Calculated properties

## spinel MgIn2S4
a photodiode's simulation (drift-diffusion, with HSE06's gap and AMSET on r²SCAN's bands) results
photodetector bandwidth: 1.13 GHz
bandwidth × quantum efficiency: 0.95 GHz
saturation current density J_sat: 237.7 A/cm²
quantum efficiency at a wavelength of 355 nm: 84 %

## orthorhombic SbAsS3 (Pnma)
a photodiode's simulation (drift-diffusion, with HSE06's gap and AMSET on r²SCAN's bands) results
photodetector bandwidth: 2.01 GHz
bandwidth × quantum efficiency: 2.01 GHz
saturation current density J_sat: 417.5 A/cm²
quantum efficiency at a wavelength of 670 nm: 100 %